DFT results

Formula  System  Functional  Remark  Thermodynamic energy threshold E$_{thr}$ at 0 K [eV]
gas-phase dissociative electron attachment e⁻ + NbO(OMe) → Nb(OMe)⁻ + O  -  ωB97M-V//ωB97X-D3(BJ)  not checked against measurements  6.71
gas-phase dissociative ionization e⁻ + ZrCl3(OPh) → ZrCl3⁺ + OPh + 2 e⁻  -  PBE0-D3(BJ)//ωB97X-D3(BJ)  not checked against measurements  11.93
gas-phase dissociative ionization e⁻ + ScCp → Sc + Cp⁺ + 2 e⁻  -  B2GP-PLYP-D3(BJ)//ωB97X-D3(BJ)  not checked against measurements  11.72
dissociative ionization of gas-phase ZnCl$_2$(OH$_2$) by electron impact to give ZnCl(OH$_2$)⁺ + Cl + 2e⁻  -  CCSD(T)//ωB97X-D3(BJ)  not checked against measurements  11.30
the gas-phase dissociative ionization e⁻ + P(NH2)2 → P(NH2)⁺ + NH2 + 2 e⁻  -  PBE0-D3(BJ)//ωB97X-D3(BJ)  not checked against measurements  10.85
gas-phase dissociative ionization e⁻ + PH(tBu) → PH⁺ + tBu + 2 e⁻  -  PBE0-D3(BJ)//ωB97X-D3(BJ)  not checked against measurements  12.73
electron-induced breakup of a free Re(NH$_2$) molecule into atomic rhenium, the NH$_2$⁺ cation and 2 outgoing electrons  -  ωB97M-V//ωB97X-D3(BJ)  not checked against measurements  13.75
dissociative electron attachment to gas-phase CF3OCHF2 yielding rearranged CF3OCHF⁻ and F  parent molecule: difluoromethyl trifluoromethyl ether  CCSD(T)//ωB97X-D3(BJ)  not checked against measurements  1.96
dissociative attachment process e + AsF$_2$Br → F + AsFBr⁻ in the gas phase  -  CCSD(T)//ωB97X-D3(BJ)  not checked against measurements; a ground state's spin is unsure  3.14
the gas-phase dissociative electron attachment e⁻ + MoOCl(NEt2) → MoCl(NEt2)⁻ + O  -  r²SCAN-D4//ωB97X-D3(BJ)  not checked against measurements; a ground state's spin is unsure  5.62
dissociative electron attachment to gas-phase Ru(OAc)$_2$ producing Ru(OAc)⁻ and OAc  -  PBE0-D3(BJ)//ωB97X-D3(BJ)  not checked against measurements  3.44
the gas-phase dissociative electron attachment e⁻ + RhCp → Rh⁻ + Cp  -  B2GP-PLYP-D3(BJ)//ωB97X-D3(BJ)  not checked against measurements; an atom's spin-orbit lowering may be too small  2.26
the gas-phase ion-pair formation e⁻ + IrCp(CO)(N2) → IrCp(N2)⁻ + CO⁺ + e⁻  -  ωB97M-V//ωB97X-D3(BJ)  not checked against measurements  15.74
gas-phase dissociative electron attachment e⁻ + MoF5(SMe) → MoF4(SMe) + F⁻  -  B2GP-PLYP-D3(BJ)//ωB97X-D3(BJ)  not checked against measurements  -0.13
gas-phase ion-pair formation e⁻ + VCp2 → VCp⁺ + Cp⁻ + e⁻  -  ωB97M-V//ωB97X-D3(BJ)  not checked against measurements  8.88
the gas-phase ion-pair formation e⁻ + PbOF → PbF⁺ + O⁻ + e⁻  -  r²SCAN-D4//ωB97X-D3(BJ)  not checked against measurements  9.00
gas-phase dissociative ionization e⁻ + Hf(NEtMe)4 → Hf(NEtMe)3 + NEtMe⁺ (rearranged) + 2 e⁻  -  PBE0-D3(BJ)//ωB97X-D3(BJ)  not checked against measurements  9.21
gas-phase dissociative electron attachment e⁻ + SiF2(OiPr) → SiF2 + OiPr⁻  -  B2GP-PLYP-D3(BJ)//ωB97X-D3(BJ)  not checked against measurements  1.24
dissociative attachment process e + AlH$_2$Br → Br + AlH$_2$⁻ in the gas phase  -  r²SCAN-D4//ωB97X-D3(BJ)  not checked against measurements  3.45
the gas-phase dissociative electron attachment e⁻ + GeBrI → GeBr + I⁻  -  ωB97M-V//ωB97X-D3(BJ)  not checked against measurements  -0.31
the gas-phase dissociative electron attachment e⁻ + Li(allyl) → Li + allyl⁻  -  CCSD(T)//ωB97X-D3(BJ)  not checked against measurements  1.68
ionizing collision of an electron with a free WHCl$_3$ molecule producing WHCl$_2$ + Cl⁺ + 2e  -  PBE0-D3(BJ)//ωB97X-D3(BJ)  not checked against measurements  17.25
gas-phase dissociative ionization e⁻ + As(NMe2)2 → As(NMe2)⁺ + NMe2 + 2 e⁻  -  B2GP-PLYP-D3(BJ)//ωB97X-D3(BJ)  not checked against measurements; spin-contaminated  9.18
gas-phase dissociative electron attachment e⁻ + PH2(NEtMe) → PH(NEtMe)⁻ + H  -  B2GP-PLYP-D3(BJ)//ωB97X-D3(BJ)  not checked against measurements  2.38
the gas-phase dissociative ionization e⁻ + CH2FCF2 → C2HF3⁺ + H + 2 e⁻  parent molecule: 1,1,2-trifluoroethyl radical  ωB97M-V//ωB97X-D3(BJ)  not checked against measurements  11.62
ionizing collision of an electron with a free H$_2$NO molecule producing NH$_2$ + O⁺ + 2e  -  PBE0-D3(BJ)//ωB97X-D3(BJ)  not checked against measurements  17.79
dissociative attachment process e + CuCl(NH$_2$) → Cl + Cu(NH$_2$)⁻ in the gas phase  -  B2GP-PLYP-D3(BJ)//ωB97X-D3(BJ)  not checked against measurements; the double hybrid and the other functionals disagree  1.94
gas-phase dissociative electron attachment e⁻ + WO2Et2 → WO2Et⁻ (rearranged) + C2H5  -  ωB97M-V//ωB97X-D3(BJ)  not checked against measurements  0.11
gas-phase dissociative electron attachment e⁻ + Si(nPr)(OMe) → Si(OMe)⁻ + nPr  -  r²SCAN-D4//ωB97X-D3(BJ)  not checked against measurements  2.07
gas-phase dissociative ionization e⁻ + Zn(OH)(hfac) → Zn(OH)⁺ + hfac + 2 e⁻  hfac: hexafluoroacetylacetonato  PBE0-D3(BJ)//ωB97X-D3(BJ)  not checked against measurements  12.91
ionizing collision of an electron with a free FeCl(CO) molecule producing Fe(CO) + Cl⁺ + 2e  -  CCSD(T)//ωB97X-D3(BJ)  not checked against measurements; a ground state's spin is unsure  17.83
electron-impact ion-pair formation from gas-phase AlHCl2 giving AlCl2⁺ and H⁻  -  r²SCAN-D4//ωB97X-D3(BJ)  not checked against measurements  10.66